- Ga$_{2}$AlP$_{3}$ (gallium aluminum phosphide) [Cm], Cm-ordered, unlike-pair fraction 39%: PBEsol ΔE relative to the Cm ordered structure (44% unlike pairs) -0.472 meV/atom
- B2SbAs [Cm], Cm order with 50% unlike pairs: r2SCAN ΔE relative to the Cm ordered structure (44% unlike pairs) -5.623 meV/atom
- Ga$_{2}$AlN$_{3}$ (gallium aluminum nitride) [Cm], Cm-ordered, unlike-pair fraction 39%: r2SCAN+rVV10 (remark: doubtful: it includes the strain energy of another functional's geometry) ΔE relative to the Cm ordered structure (44% unlike pairs) -0.575 meV/atom
- ordered ZnS$_{0.5}$Se$_{0.5}$ [Cm]: HSE06 (remark: doubtful: it includes the strain energy of another functional's geometry) ΔE relative to the Cm ordered structure (44% unlike pairs) 1.008 meV/atom
- In4Se5S3 [Cm], Cm order with 33% unlike pairs: LDA (remark: doubtful: it includes the strain energy of another functional's geometry) ΔE relative to the Cm ordered structure (44% unlike pairs) -0.581 meV/atom